DFT results

Formula  Functional  Remark  Material density [g/cm3]  Modulus of elasticity in tension [GPa]  Cation coordination number (mean)  Average nearest-neighbor bond length [Å]  Formation energy [eV per atom]
a-HfZrLaOx (Hf:Zr:La = 52:39:9)  r²SCAN+rVV10  a learned potential made the glass  7.604  135  6.57  2.160  -3.70
amorphous aluminum scandium oxide (Sc/(Al+Sc) = 0.25)  r²SCAN+rVV10  a learned potential made the glass  3.349  149  4.93  1.903  -3.37